A Mg substitutional on Pt (Mg<sub>Pt</sub>) in 1T-platinum diselenide (5.56% Mg-doped) was studied in HSE06+D3(BJ) (remark: doubtful: the average over energy may be far from the value at the Fermi level itself, and can even change the other way), where its near-Fermi-level density of states (DOS, window half-width ≈ 0.4 eV) equals 0.111 states/eV per atom.

YBiSe (P4/nmm) was studied in GGA-PBEsol, where its G<sub>H</sub> equals 37.18 GPa, its Young's modulus (Voigt–Reuss–Hill average) equals 94.64 GPa, its elastic stiffness coefficient c<sub>11</sub> equals 119.9 GPa, its elastic stiffness coefficient c<sub>12</sub> equals 76.79 GPa, its elastic stiffness coefficient c<sub>13</sub> equals 26.78 GPa and its elastic stiffness coefficient c<sub>33</sub> equals 129.1 GPa.

A Sr substitutional on Ba (Sr<sub>Ba</sub>) (site 2 of 4) in Ba<sub>7</sub>Al<sub>13</sub> (P-3m1) (1/14 substitution) was studied in SevenNet-l3i5 (machine-learned potential), where its substitution energy E<sub>sub</sub> equals -0.03 eV.

Mo<sub>3</sub>VS<sub>6</sub>Se<sub>2</sub> (P-6m2) was studied in r²SCAN, where its maximum atom-resolved spin moment equals 1.033 μ_B.

the YCu<sub>4</sub>Al<sub>2</sub>(101) surface (I4/mmm) (4.0-Å-thick slab) was studied in r²SCAN, where its surface energy per unit area equals 1.64 J/m².

Within r²SCAN+D3(BJ), an Al substitutional on Ta (Al<sub>Ta</sub>) (site 1 of 2) in 6R-tantalum diselenide (1/8 substitution) is found to have a substitution energy E<sub>sub</sub> of 0.58 eV.

the EuRh<sub>2</sub>Ge<sub>2</sub>(100) surface (I4/mmm) (4.1-Å-thick slab) was studied in HSE (remark: doubtful), where its near-Fermi-level density of states (DOS, window half-width ≈ 0.2 eV) equals 0.401 states/eV per atom.

Within r²SCAN, Hf<sub>3</sub>TiTa<sub>4</sub>Cr<sub>4</sub> (P2/m) is found to have a mean Ti–neighbor distance (12 nearest neighbors) of 2.796 Å and a mean Hf–neighbor distance (12 nearest neighbors) of 2.845 Å.

Within GGA-PBEsol, La<sub>4</sub>BiSb<sub>2</sub>Te (P-1) is found to have a ΔH<sub>f</sub> of -1.32 eV per atom.

the CoSn<sub>4</sub>(010) surface (Ccce) (11.5-Å-thick slab) was studied in HSE (remark: doubtful), where its near-Fermi-level density of states (DOS, window half-width ≈ 0.2 eV) equals 0.375 states/eV per atom.

YbPb (P4/mmm) was studied in r²SCAN+SOC (remark: doubtful), where its near-Fermi-level density of states (DOS, window half-width ≈ 0.2 eV) equals 3.519 states/eV per atom and its mean magnitude of the group velocity on the Fermi surface equals 1.053 10⁵ m/s.

Within r²SCAN, Na<sub>2</sub>ZnSnSSe<sub>3</sub> (Cm) is found to have a m<sub>e</sub>* of 0.21 m_0.

Within DFT-LDA, the ZrCoGa<sub>2</sub>(010) surface (Cmcm) (9.4-Å-thick slab) is found to have a work function of 3.89 eV.

The (100) surface of Sc5AsSe5 (C2/m) (5.7 Å film) was studied in HSE12s, where its work function equals 3.65 eV.

the RbSnCl<sub>2</sub>I(001) surface (P2<sub>1</sub>/m) (8.2-Å-thick slab) was studied in PBEsol+D3(BJ), where its electron affinity equals 3.08 eV.

Within SCAN, a Ti substitutional on Hf (Ti<sub>Hf</sub>) (next to 4 C and 2 N) in Hf<sub>2</sub>NbCN<sub>2</sub> (I4mm) (1/10 substitution) (remark: doubtful: it includes the strain energy of another functional's geometry) is found to have a substitution energy E<sub>sub</sub> of 0.06 eV.

A neutral Al-on-As antisite (next to 1 Al and 3 Ga) in Ga2Al2N3As (P1) (32-atom cell) was studied in PBEsol+D3(BJ), where its near-Fermi-level density of states (DOS, window half-width ≈ 0.4 eV) equals 0.112 states/eV per atom.

Within HSE, a Se substitutional on P (Se<sub>P</sub>) (3-fold site) in RhNiP (P31m) (1/9 substitution) is found to have a near-Fermi-level density of states (DOS, window half-width ≈ 0.4 eV) of 0.236 states/eV per atom.

A slab model of the (311) surface of silver (slab thickness of about 10 Å) was studied in r²SCAN, where its work function equals 4.13 eV.

Within HSE, the BaLaZn<sub>2</sub>Si<sub>2</sub>(11-20) surface (P-3m1) (4.2-Å-thick slab) (remark: doubtful: it includes the strain energy of another functional's geometry) is found to have a surface energy per unit area of 0.98 J/m².

Within EAM (force field), CoNi5 (P4/mmm) is found to have an elastic stiffness coefficient c<sub>44</sub> of 82.48 GPa, a Poisson's ratio from the Hill-averaged bulk and shear moduli of 0.301, a polycrystalline longitudinal elastic wave velocity v<sub>l</sub> of 5.434 km/s, an isotropic aggregate V<sub>S</sub> of 2.900 km/s and a Debye characteristic temperature from elastic data of 430.0 K.

Within MACE-MPA-0 (machine-learned potential), the Y<sub>5</sub>NiSe<sub>4</sub>(001) surface (I4/m) (11.4-Å-thick slab) is found to have a surface energy per unit area of 0.58 J/m².

Within SevenNet-0 (machine-learned potential), LaYMg<sub>4</sub>Cd<sub>2</sub> (P4/mmm) is found to have an elastic stiffness coefficient c<sub>44</sub> of 16.06 GPa, a highest Gamma-point phonon wavenumber of the calculated cell of 216.4 cm^-1, an E<sub>mix</sub> (ref. LaYCd<sub>6</sub> and LaYMg<sub>6</sub>, both P4/mmm) of -11.78 meV atom⁻¹, a Poisson's ratio from the Hill-averaged bulk and shear moduli of 0.395, a polycrystalline longitudinal elastic wave velocity v<sub>l</sub> of 3.606 km/s and an isotropic aggregate V<sub>S</sub> of 1.500 km/s.

Within r²SCAN, a Sb substitutional on Ge (Sb<sub>Ge</sub>) (next to 2 Ge and 2 Si) in SiGe (R3) (1/16 substitution) is found to have a calculated energy separation between the highest filled and lowest empty states of 0.000 eV.

the Au<sub>2</sub>SnBi(100) surface (Pmmn) (8.8-Å-thick slab) was studied in HSE (remark: doubtful: it includes the strain energy of another functional's geometry), where its surface energy per unit area equals 0.61 J/m².

A neutral missing W atom (V<sub>W</sub>) in WRu<sub>3</sub>Si<sub>2</sub> (P4/mmm) (24 atoms per supercell) was studied in BLYP, where its near-Fermi-level density of states (DOS, window half-width ≈ 0.4 eV) equals 0.491 states/eV per atom.

BaNiGe (Cmce) was studied in r²SCAN, where its near-Fermi-level density of states (DOS, window half-width ≈ 0.4 eV) equals 0.695 states/eV per atom.

the LaRhPdSbAs(100) surface (P4/nmm) (4.5-Å-thick slab) was studied in GGA-PBEsol, where its work function equals 3.86 eV.

Within HSE, a Sc substitutional on Ba (Sc<sub>Ba</sub>) in Ba<sub>2</sub>LaNbO<sub>6</sub> (C2/m) (1/6 substitution) is found to have a substitution energy E<sub>sub</sub> of 1.33 eV.

Ti<sub>4</sub>MoC<sub>5</sub> (R-3m) was studied in PBEsol+DMFT, where its long-time d-shell moment in the paramagnet (maximum over sites) equals 0.103 μ_B and its maximum instantaneous local moment of a d shell equals 1.724 μ_B.

Te substituting for Br (4-fold site) in CsLi2Br3 (P-4m2) (1 in 24) was studied in HSE, where its cell parameter a equals 4.289 Å, its c lattice constant equals 10.02 Å, its average bond length at the dopant site (4 nearest neighbors) equals 2.770 Å and its relative change in volume per atom equals 1.221 %.

The (10-10) surface of LaPdHg (P-62m) (20.0 Å film) was studied in HSE, where its work function equals 3.12 eV.